DFT results

orthorhombic HfSnO4 in Cmmm, #65, +1.2% uniaxial strain along [100] by PBE => calculated band gap 2.36 eV
SnSi2Ge3 in Imm2, -1% uniaxial strain along [010] by PBEsol => calculated band gap 0.24 eV
rhombohedral LaYAl2O6 in R32, #155, +0.8% biaxial strain in the (0001) plane by HSE06@PBE => calculated band gap 6.71 eV
tetragonal ordered Hf0.5Ti0.5O2 in I41md, #109 by HSE06 => calculated band gap 3.89 eV; vs lab value: Hf0.5Ti0.5O2 (orthorhombic, Pbcn): optical gap 3.42 eV (film, annealed, indirect allowed transition, XPS Hf:Ti 0.38:0.62, optical absorption)
tetragonal SiO2 in I-42d, #122 by r2SCAN0 => calculated band gap 8.90 eV; vs lab value: SiO2 (phase not stated): band gap 8.8 eV (approximate value)
cubic Ca3CTe in Pm-3m, #221 by PBE0 => calculated band gap 0.00 eV
cubic LaCu2In in Fm-3m, #225, -4.5% uniaxial strain along [111] by WC => calculated band gap 0.00 eV
tetragonal BaPbZr2O6 in P4/mmm, #123 by r²SCAN => calculated band gap 3.78 eV
hexagonal La3AgSiS7 in P63, #173 by HSE06 => calculated band gap 2.95 eV
MoS2, free-standing 2D crystal by HSE06 => calculated band gap 2.42 eV
orthorhombic TaIrO4 in Pmn21, #31 by HSEsol => calculated band gap 0.00 eV
cubic ordered Mg0.5Cd0.5 in Pm-3m, #221 by PBEsol => calculated band gap 0.00 eV
monoclinic YLuSi2O7 in C2/m, #12 by AM05 => calculated band gap 4.86 eV
rhombohedral PtCo3SiS2 in R-3m, #166 by LDA => calculated band gap 0.00 eV
2H-AlP by HSE06+D3(BJ) => calculated band gap 2.68 eV; vs lab value: AlP (sphalerite, F-43m): band gap 2.5 eV (298 K)
rhombohedral SnGeCO in R3m, #160 by revPBE => calculated band gap 0.43 eV